MgPbS2 (P4/mmm, #123) was studied in HSE (remark: doubtful: the gap is so narrow that the bands may be crossed or inverted), where its calculated smallest direct gap equals 0.570 eV.
wurtzite AlN (P63mc, #186) (uniaxial strain ε = +2% along [11-20]) was studied in DFT-LDA, where its lowest optical phonon frequency at Γ (imaginary shown as negative) equals 238.4 1/cm.
Within r²SCAN, Zn4ZrSb2As2 (P4/mmm) (+1.5% biaxial strain in the (001) plane) is found to have a mean density of states in a window of roughly ±0.2 eV centred on EF of 0.269 states/eV per atom and an average in-plane stress (σxx + σyy)/2 (tensile > 0) of 1.517 GPa.
MoP2 (P63/mmc, #194) was studied in GGA-PBE, where its atomic volume equals 16.6 Å3/atom.